DFT results

Crystal, Space group, Case, Functional, Result
Cd4ZnSTe4, #8, "substitutional Bi impurity at the Te site (Bi_Te) (site 2 of 4), 1/12 substitution", PET-MAD-S 1.6+D3(BJ) (machine-learned potential), substitutional energy 1.70 eV
CaCo2SiGe, #107, -, r²SCAN, length of lattice vector a 3.898 Å; c-axis lattice parameter 10.09 Å